Calculated properties

r2SCAN run on K₂Y₂NpO₆ (C2/m) finished: magnetization M = 0.00 μB/atom
r2SCAN run on Ca₂MnPd₅Cu₂ (P4/mbm) finished: magnetization M = 0.00 μB/atom
r²SCAN+U run on Cu₄Mg₂V₆O₂₁ (P1) finished: magnetization M = 0.06 μB/atom
r2SCAN run on Cr₃Sn₂Se₆ (C2/m) finished: magnetization M = 0.91 μB/atom